Computed values

* CuScO3 in Pnma: an independent-particle absorption spectrum (r²SCAN+U+rVV10) limiting solar efficiency of a film 30 nm thick 27.1 %